First-principles data

SrPbZr3O8 (Cm, monoclinic); DFT (PBEsol); v_t (polycrystal) 2.696 km s⁻¹; Θ_D (elastic) 361.8 K
La4Pt2Pd2As3P (Imm2); MACE-MPA-0 (machine-learned potential); v_t (polycrystal) 1.979 km s⁻¹; Θ_D (elastic) 234.2 K